Computed values

At the r2SCAN+rVV10 level, the reaction Ge-Ge + H2O → Ge-OH + H-Ge of one molecule with one Ge-Ge bond in amorphous phase of GeSe (one typical site, d(Ge–Ge) = 2.56 Å, attacked Ge bound to 1 Se + 2 Ge, leaving Ge to 1 Se + 3 Ge, ∠(attacked–leaving–neighbor) = 98°, 128°, 132°) (remark: this method missed its lab check on reaction energies; a learned potential made the glass; the attacked bond doesn't fully break; includes a lasting rearrangement of the glass) shows a reaction energy (from the free gas and the empty glass, negative if favourable) of 0.54 eV.

According to DD-PBE0 on HSE06 geometries, As on Ge's site next to As on Ge's site in rutile GeO2 (space group P42/mnm) (charge +1, spin 1/2, about C2v symmetry, nucleus: Ge with 6 O at 1.86 to 1.91 Å, 3.44 Å from the atom with the most spin, mean of 2 alike) (remark: this charge is never the stable one) has a quadrupole coupling eQVzz/h of ⁷³Ge of 18.0 MHz and a net spin on the atom (in its Voronoi cell) of 0.006 electrons.

According to r2SCAN+rVV10, a neutral In atom on Si's site in clean Si(001)-(2×1) with a top layer of As (cell cross-section 2.36 nm² parallel to the surface) (remark: includes a rearrangement of the surface) has a mean length of the In atom's bonds to the host (in the third atomic layer (under a dimer row)) of 2.52 Å.

According to DFT (PBEsol), W segregated to the Ir(111)/Ru(0001) coherent interface (Γ = 1/0.77 atoms/nm², 1:1 interface supercell, twisted by 0°, Ru lattice strained 0.5% and 0.5%) (remark: the same calculation in r2SCAN missed its lab check; an idealized interface, with no sites tried inside the Ru; the conductor would break within itself first) has a Rice-Wang change in the work of separation per solute atom (negative if embrittling) (solute on the Ru fracture surface) of 2.73 eV.

At the r2SCAN meta-GGA level, the nitrogen vacancy next to an interstitial hydrogen atom in β-Si$_{3}$N$_{4}$ (N site in a shell of 3 Si, mean radius 1.73 Å, charge states +1 and 0 with net moments of 1 μB and 0 μB respectively, the +1 state being metastable) (remark: one charge is never the lowest (negative U); from an extrapolated curve; such barriers missed their lab check, and real ones can be far lower) shows a Marcus capture barrier (electron capture at charge +1) of 1.82 eV, a classical capture barrier from the configuration-coordinate curves (hole capture at charge 0) of 0.25 eV and a Marcus capture barrier (hole capture at charge 0) of 0.26 eV.

At the one-shot HSE06 on r2SCAN+rVV10 orbitals and geometries level, a (10$\bar{1}$0)-cut slab of B4 (wurtzite, P63mc) ZnO with 6 cationic layers and vacuum on both sides (2×1 lateral cell (34 Å²), no adsorbates, 1 substitutional Be at Zn sites, dopants in the subsurface cation layer) (remark: not checked against measurements; the k-mesh can miss a band edge) shows an ionisation energy (face near the dopants) of 7.06 eV, an ionisation energy (far face) of 7.00 eV, an electron affinity (face near the dopants) of 4.55 eV, an electron affinity (far face) of 4.49 eV and a computed band gap (counting any surface states) of 2.51 eV.

At the r2SCAN on r2SCAN+rVV10 geometries level, a C atom (bonded to H, 2 C and Co; one of 5 alike) of intact adsorbed CoCp(CO)2 on Ge(100)-p(2×2) (clean, buckled dimers) (adsorption density 0.78 nm⁻²) (remark: less sure, as electrons probably drifted into a level that the hole pulls down) shows a Bader charge of C (with the core hole, counting its charge) of -1.23 e and an adsorbate's gain of Bader electrons with the core hole (which overstates the charge transfer) of 0.40.

At the r2SCAN molecular dynamics level, one impact of a neutral 25 eV Ar atom on α-cristobalite SiO$_{2}$(101) bearing 2.4 trimethylsiloxy groups and 2.4 OH per nm² (θ = 0°, aim point 0.1 Å from the topmost Si atom, impact parameters 0.87 Å to H at 2.2 Å above the top and 1.28 Å to C at 1.2 Å above the top, T = 0 K, depth positive below the host's topmost atom and negative above) (remark: the total energy wasn't well conserved; one trajectory, not a mean) shows a kinetic energy of the slab (at 40.6 fs) of 7.82 eV, a kinetic energy of the slab (at 46.2 fs) of 11.67 eV, a kinetic energy of the slab (at 96.6 fs) of 8.99 eV, a kinetic energy of the slab (at 142.1 fs) of 8.54 eV, a kinetic energy of the slab (at 164.7 fs) of 7.51 eV and a kinetic energy of the slab (at 210.4 fs) of 7.97 eV.

At the HISS level, an O vacancy adjacent to the Si(001)/SiO$_{2}$ interface in model 3 (depth in a-SiO$_{2}$ = 0.4 Å, relative to interface 1) (remark: one site in one model; shallow levels aren't counted) shows a stable charge across the gap of Si of 0.00 e.

At the rev-vdW-DF2 level, the transition state for diffusion of O into the stepped Ir(211) surface (the most weakly bound atom of an adsorbed layer of 5.5 O atoms/nm² (4 per cell), with the others left on the surface, between its most stable site up to 2.15 Å deep and that 2.15 to 4.3 Å deep) shows a largest displacement of a host atom (in the cell, from all its O atoms together) of 0.49 Å and a strain energy of the host lattice (in the cell, from all its O atoms together) of 2.91 eV.

According to r2SCAN meta-GGA, a Ga atom (bonded to 4 O; 3.31 Å from the defect) at an O vacancy (charge +2; the missing O was bonded to 2 In, 1 Ga and 1 Zn; nearest metals In at 2.1 Å, Ga at 2.2 Å, In at 2.3 Å, Zn at 2.6 Å and In at 3.2 Å) in amorphous multicomponent oxide with In, Ga and Zn cations in a mole ratio of 2:3:1 (remark: such values missed their lab check; a learned potential made the glass) has a quadrupole coupling C_Q of ⁷¹Ga of -12.5 MHz and a field-gradient asymmetry η of 0.27.

According to optB88-vdW//rev-vdW-DF2, the reaction SiFCH3* → CH3* + SiF* on Co/Si-terminated CoSi2(110) (remark: not checked against measurements) has a reaction energy (each species adsorbed separately) of 0.00 eV.

According to DD-r2SCAN, substitutional boron on the magnesium site next to substitutional sodium on the magnesium site in periclase (MgO) (lowest formation energy configuration for each q) (remark: not checked against measurements) has a transition level above valence band (0/-1) of 7.42 eV, a pressure coefficient of the transition level's height above the valence band (0/-1) of 3 meV/GPa and a pressure coefficient of the transition level's depth below the conduction band (0/-1) of 61 meV/GPa.

At the PBEsol on r2SCAN+rVV10 geometries level, a short-circuited V(111)/Hf$_{0.5}$Zr$_{0.5}$O$_{2}$(001)/V(111) capacitor with a polar Pca2_1 film (8 cation monolayers, no alloy disorder, single-domain state, abrupt contacts to bcc V strained onto the film, P defined relative to centrosymmetric cubic fluorite) (remark: not checked against measurements; an electrode reconstructed) shows an out-of-plane electric field in the film (negative if it opposes the polarization) of 1.2 MV/cm.

According to r2SCAN on HSE06 geometries, Sr on Hf's site next to Zr on Hf's site in monoclinic HfO2 (space group P21/c) (charge -1, spin 1/2, about C1 symmetry, nucleus: Hf with 7 O at 2.02 to 2.42 Å, 2.03 Å from the atom with the most spin) (remark: the isotropic part lacks core polarization) has an isotropic ¹⁷⁷Hf hyperfine coupling a of -21.4 MHz and an axial ¹⁷⁷Hf hyperfine coupling b (A∥ = a + 2b) of -0.81 MHz.

According to r2SCAN+rVV10, an O atom (in CO; bonded to C) of the adsorbed product of the step CoCp(CO)2 → Co(C5H5)(CO)* + CO* on clean TiN(100) slab (adsorption density 0.86 nm⁻²) (remark: the product may have lower forms) has a bond length O-C of 1.14 Å and a height above the adsorbate-free surface's top heavy atom of 3.2 Å.

At the ωB97M-V/C-PCM//B3LYP-D4 level, the wet-chemical oxidation of the Si-C bond in a SiOCH low-k dielectric (Si(OSiH$_{3}$)$_{2}$(OH)-CH$_{3}$ cluster) by aqueous H$_{2}$SO$_{5}$ (3 additional explicit water molecules, 1 M preassociated etchant, stepwise oxidation) (remark: this method missed its lab check) shows a Gibbs energy of the reactant complex relative to the separated reactants (25 °C) of 19.4 kJ/mol, a Gibbs energy of the first transition state relative to the separated reactants (Si-O forms and H transfer, 25 °C) of 79.6 kJ/mol, a Gibbs energy of the intermediate relative to the separated reactants (adduct, 25 °C) of 78.4 kJ/mol and a Gibbs energy of the product complex relative to the separated reactants (25 °C) of -322.2 kJ/mol.

According to rev-vdW-DF2, a bilayer of α-In2Se3-type Al2Te3 (fourfold side down) midway between AbBcA BaAcB and AbBcA CbBaC stacking (bottom-up stacking notation, uppercase anions) (remark: not checked against measurements; rough, as the gap is nearly or fully closed) has an electrostatic potential step (vacuum above minus below) of -2077.8 mV.

At the HSE06 hybrid DFT level, substitutional rhodium on the indium site in c-In$_{2}$O$_{3}$ (charge +2, spin 1, on the In site with 6 O at a mean 2.18 Å, about Ci symmetry, nucleus: Rh with 6 O at 1.87 to 2.03 Å, part of the defect and with the most spin) shows a net spin on the atom (in its Voronoi cell) of 1.193 electrons, a net s spin on the atom (in its PAW sphere) of 0.005 electrons, a net p spin on the atom (in its PAW sphere) of 0.002 electrons, a net d spin on the atom (in its PAW sphere) of 1.183 electrons and a net f spin on the atom (in its PAW sphere) of -0.001 electrons.

According to DD-r2SCAN, substitutional lanthanum on the zirconium site next to an interstitial hydrogen atom in ZrSiO$_{4}$ (space group #141) (lowest formation energy configuration for each q) (remark: the pair may not be bound; not checked against measurements) has a transition level above valence band (0/-2) of 5.73 eV, a pressure coefficient of the transition level's height above the valence band (0/-2) of 4 meV/GPa and a pressure coefficient of the transition level's depth below the conduction band (0/-2) of 23 meV/GPa.

At the ωB97X-D3(BJ) level, the gas-phase ligand exchange BHCl2 + SiH4 → BH2Cl + SiH3Cl shows a Si-Cl distance (new bond in the second product) of 2.05 Å, a Si-Cl Mayer bond order (new bond in the second product) of 1.13 and a Hirshfeld charge on the Si in the second product of 0.34 e.

At the HISS level, a Ga dangling bond (backed by three N) with added NH2 near the interface of Al2O3 on Al0.25Ga0.75N(0001) (Al$_{2}$O$_{3}$/Al$_{0.25}$Ga$_{0.75}$N interface 1, gallium-polar (0001) orientation of the Al$_{0.25}$Ga$_{0.75}$N, 0.8 Å into the Al$_{0.25}$Ga$_{0.75}$N) (remark: one site in one model; the site was built around H, so may be tight; a lower structure may be missing; its depth differs with its charge; not checked against measurements) shows a binding energy (positive if bound) relative to a free NH2 radical (charge +1 before and after) of 0.87 eV.

According to DFT (PBEsol), the band of the rock of GeH3 bonded to Ge (2 modes per cell) at the reacting site after the step Ge2H6(g) → Ge2H5* + H* (at the two atoms of one dimer (bare Ge and bare Ge)) on Si(001)-(2×1):H surface (termination intact outside the sites involved) (cell covering 2.4 square nanometres) (remark: the product may have lower forms) has a harmonic wavenumber (intensity-weighted mean) of 436 cm-1.

At the r2SCAN-D4/SMD//B3LYP-D4 level, the SiH(SiH$_{3}$)$_{2}$-H + HO$_{2}$⁻ reaction (aqueous Si-H oxidation, cluster model of Si) (6 extra explicit H2O, [etchant] = 1 M, multistep oxidation pathway) (remark: this method missed its lab check) shows a Gibbs energy of the reactant complex relative to the separated reactants (25 °C) of 23.4 kJ/mol, a Gibbs energy of the first transition state relative to the separated reactants (Si-O forms, 25 °C) of 40.7 kJ/mol, a Gibbs energy of the intermediate relative to the separated reactants (adduct, 25 °C) of 27.2 kJ/mol, a Gibbs energy of the second transition state relative to the separated reactants (H-O forms, Si-H breaks and O-O breaks, 25 °C) of 46.8 kJ/mol and a Gibbs energy of the product complex relative to the separated reactants (25 °C) of -404.4 kJ/mol.